Computed values

formula & case & theory & remark & result \\
\hline
transition state of the gas-phase oxygen transfer MoCp2 + N2O → MoOCp2 + N2 & singlet path & ωB97X-D3(BJ) & spin-contaminated & bond-breaking N···O distance 1.94 Å; order of the breaking nitrogen-oxygen bond from Mayer analysis 0.39; Mo-O distance (forming bond) 1.92 Å; forming-bond Mo-O Mayer BO 1.29 \\
transition state of the gas-phase oxygen transfer MoCl4 + N2O → MoOCl4 + N2 & triplet path & ωB97X-D3(BJ) & - & bond-breaking N···O distance 1.43 Å; order of the breaking nitrogen-oxygen bond from Mayer analysis 0.80; Mo-O distance (forming bond) 1.96 Å; forming-bond Mo-O Mayer BO 0.85 \\
transition state of the gas-phase oxygen transfer CuCl + N2O → CuOCl + N2 & triplet path, step 1 of 2 & ωB97X-D3(BJ) & - & scissile N–O bond distance 1.23 Å; Mayer bond order of the reaction's scissile N–O bond 1.51; separation of the copper and oxygen atoms between which the reaction forms a bond 2.70 Å; MBO of the Cu–O bond that forms in the reaction 0.20 \\
gaseous H2NO⁻ & singlet, anion of: aminoxyl radical & ωB97X-D3(BJ) & - & d(N–O) 1.425 Å; centre-to-ligand N–H distance 1.029 Å; H-N-H bond angle 102 degrees; H–N–O interatomic angle 107 degrees \\